cubic Mg2Sc6NO (Fm-3m) | HSE06 | lowest optical phonon frequency at Γ (imaginary shown as negative) 93.82 cm^-1
monoclinic CoAlSi (cobalt aluminum silicide) (P21/m) | r2SCAN | D(E) averaged from about 0.2 eV below to about 0.2 eV above EF 0.446 states/eV per atom
monoclinic GaAl2Te3 (gallium aluminum telluride) (C2/m) | PET-OMAD-S+D3(BJ) (machine-learned potential) | bulk modulus 31 GPa
tetragonal MgPbP2 (magnesium lead phosphide) (I-42d) | PET-OMAD-S (machine-learned potential) (remark: without LO-TO splitting) | highest-frequency Γ mode without LO–TO splitting 350 cm^-1
monoclinic SnWS4 (tin tungsten sulfide) (Cm) | SCAN+rVV10 | ΔHf -0.35 eV/atom
RbKO (F-43m) | r2SCAN | calculated Eg^dir 2.586 eV
monoclinic MgGa2S2Te2 (C2) | AK13 | me* 0.54 m₀
orthorhombic InGaAl2Sb4 (indium gallium aluminum antimonide) (Pmm2) | HSE06 | calculated bandgap energy 1.12 eV
cubic Ra2LaRuO6 (radium lanthanum ruthenium oxide) (Fm-3m) | r2SCAN (remark: not the ground state) | ΔHf -2.60 eV/atom
rhombohedral SrYB2O6 (R-3) | HSE06 | Hill shear modulus 34.28 GPa | E_VRH 91.06 GPa | single-crystal elastic constant C11 163.7 GPa | single-crystal elastic constant C12 69.90 GPa | single-crystal elastic constant C13 65.95 GPa | single-crystal elastic constant C33 95.66 GPa
tetragonal ScHfP2 (scandium hafnium phosphide) (I41/amd) | PBEsol | single-crystal elastic constant C33 307.9 GPa | single-crystal elastic constant C44 54.35 GPa | Voigt-Reuss-Hill Poisson ratio ν_VRH 0.241 | isotropic aggregate VP 5.946 km s⁻¹ | aggregate shear-wave velocity VS 3.472 km s⁻¹ | elastic-constant Debye temperature TD 440.5 K
2H delafossite CuAlO2 | r2SCAN | lattice thermal conductivity (κxx + κyy + κzz)/3 at 300 K 64.69 W/(m·K) | phonon thermal conductivity perpendicular to the c-axis at 300 K 57.02 W/(m·K) | κL,c(300 K) 80.06 W/(m·K) | average κL at 300 K (isotopically pure) 65.68 W/(m·K) [experimental value: CuAlO2 (delafossite, R-3m): thermal conductivity = 3.5 W/(m K) (298 K, bulk material)]
perovskite-type LaRh3B | r2SCAN | D(E) averaged from about 0.2 eV below to about 0.2 eV above EF 0.698 states/eV per atom
monoclinic BiSeI (C2/m) | rev-vdW-DF2 | bulk modulus 21 GPa
tetragonal TiCo4Al3 intermetallic (I4/mmm) | PET-OMat-S (machine-learned potential) | single-crystal elastic constant C44 120.6 GPa | Voigt-Reuss-Hill Poisson ratio ν_VRH 0.311 | isotropic aggregate VP 6.649 km s⁻¹ | aggregate shear-wave velocity VS 3.483 km s⁻¹ | elastic-constant Debye temperature TD 507.2 K
tetragonal TaNb7 intermetallic (P4/mmm) | PBEsol | bulk modulus 185 GPa